Crystal & Case & Theory & Remark & Oxidation energy of the stoichiometric interface (relative to O2 at 0 K, uncorrected) [eV per O added] \\
\hline
ferroelectric orthorhombic (Pca2_1) Hf0.5Zr0.5O2(111) sandwiched between short-circuited Pt(111) electrodes & 6 cation planes thick, ordered alloy, fcc Pt strained to fit the film, abrupt single-domain model, polarization counted from cubic fluorite, with 1 O added for each outermost cation at its top interface, polarized away from the top interface & LDA on r2SCAN+rVV10 geometries & not checked against measurements; an electrode reconstructed; an energy is sensitive to the k-mesh; an electrode reconstructed in the reference capacitor; includes any change in the interface's reconstruction & -0.98 \\